MgAl<sub>2</sub>B<sub>6</sub> [P6/mmm]
functional: PET-OMAD-S (machine-learned potential)
remark: without LO-TO splitting
highest zone-center phonon: 918 cm-1

Ti<sub>4</sub>ZnRh [P4/nmm], +1.5% axial strain in the [110] direction
functional: PBEsol
volume: 15 Å³/atom

C<sub>5</sub>H<sub>8</sub>F<sub>4</sub>N<sub>2</sub>O [C2/c], +0.75% biaxial strain parallel to (001)
functional: PBEsol+D3
calculated band gap: 4.3 eV

NbRuCoGa [F-43m]
functional: PBEsol
remark: without LO-TO splitting
highest zone-center phonon: 209 cm-1

ZnInGaSe2Te2 [C2]
functional: PET-OMat-S (machine-learned potential)
lowest optical phonon at the zone centre (negative if imaginary): 54.34 cm⁻¹

Ru<sub>5</sub>NiCu<sub>4</sub> [P3m1]
functional: SevenNet-0 (machine-learned potential)
elastic constant C44: 33.23 GPa
Poisson's ratio (Hill average): 0.428
longitudinal speed of sound in a polycrystal: 4.561 km/s
transverse speed of sound in a polycrystal: 1.618 km/s
elastic Debye temperature: 232.6 K

Ti<sub>5</sub>Sn [Cmmm]
functional: r²SCAN
bulk modulus: 118 GPa

NbTa<sub>2</sub>Fe<sub>3</sub> [P4/mmm]
functional: OFR2
volume: 14 Å³/atom